First-principles data

Co₂NbRu in #123 was studied in DFT (PBEsol), where its Debye temperature from elastic wave velocities equals 520.3 K.
Within DFT (PBEsol), AuCuY₂ in #123 is found to have a Debye temperature from elastic wave velocities of 246.4 K.
CuGaPt₂ in #139 was studied in DFT (PBEsol), where its Debye temperature from elastic wave velocities equals 296.7 K.
AgInScY in #216 was studied in DFT (PBEsol), where its Debye temperature from elastic wave velocities equals 252.4 K.
Within DFT (PBEsol), RuSiTi in #62 is found to have a Debye temperature from elastic wave velocities of 465.4 K.
Within DFT (PBEsol), MoSi₄TiV₂ in #6 is found to have a Debye temperature from elastic wave velocities of 536.3 K.
Within DFT (PBEsol), O₄PtRu in #65 is found to have a Debye temperature from elastic wave velocities of 461.6 K.
BaI₆K₂Sr in #146 was studied in DFT (PBEsol), where its Debye temperature from elastic wave velocities equals 90.54 K.